Simulation summary

compound	space group	functional	result
Ba3CaZn2N4	Amm2	GGA-PBE	ρ_calc 4.936 g/cm^3; average nearest-neighbor distance ⟨dNN⟩ 2.120 Å; lattice parameter a 5.763 Å; lattice parameter b 5.806 Å; unit-cell parameter c 12.85 Å; average nearest-neighbor distance around Ca (CN = 5) 2.791 Å
Bi2Sb2SeS3Te2	Pm	PBE+D3(BJ)	ρ_calc 6.555 g/cm^3; average nearest-neighbor distance ⟨dNN⟩ 2.794 Å; lattice parameter a 7.111 Å; lattice parameter b 4.100 Å; unit-cell parameter c 9.774 Å; cell angle beta (conventional cell) 103.9 degrees
ZnCd2S3	Cmc21	GGA-PBE	ρ_calc 4.465 g/cm^3; average nearest-neighbor distance ⟨dNN⟩ 2.429 Å; lattice parameter a 12.24 Å; lattice parameter b 7.071 Å; unit-cell parameter c 6.638 Å; average nearest-neighbor distance around Cd (CN = 4) 2.567 Å
rhombohedral NaLiTiMoO6	R3	GGA-PBEsol	ρ_calc 4.153 g/cm^3; average nearest-neighbor distance ⟨dNN⟩ 1.894 Å; lattice parameter a 5.266 Å; unit-cell parameter c 13.47 Å; average nearest-neighbor distance around Li (CN = 6) 2.184 Å; average nearest-neighbor distance around Na (CN = 6) 2.393 Å
trigonal HfSn3O8	P3m1	GGA-PBE	ρ_calc 3.091 g/cm^3; average nearest-neighbor distance ⟨dNN⟩ 1.931 Å; lattice parameter a 6.312 Å; unit-cell parameter c 10.31 Å; average nearest-neighbor distance around Sn (CN = 4) 1.933 Å
monoclinic Co2Os	C2/c	GGA-PBEsol	ρ_calc 15.16 g/cm^3; average nearest-neighbor distance ⟨dNN⟩ 2.467 Å; lattice parameter a 7.556 Å; lattice parameter b 4.375 Å; unit-cell parameter c 4.861 Å; cell angle beta (conventional cell) 122.8 degrees
tetragonal GaBP2	P-4m2	GGA-PBEsol	ρ_calc 3.810 g/cm^3; average nearest-neighbor distance ⟨dNN⟩ 2.106 Å; average nearest-neighbor distance around Ga (CN = 4) 2.293 Å; average nearest-neighbor distance around B (CN = 4) 2.043 Å
orthorhombic Mg3ZnTeSe3	Imma	r2SCAN meta-GGA	ρ_calc 4.819 g/cm^3; average nearest-neighbor distance ⟨dNN⟩ 2.706 Å; lattice parameter a 7.798 Å; lattice parameter b 11.32 Å; unit-cell parameter c 7.849 Å; average nearest-neighbor distance around Te (CN = 6) 2.794 Å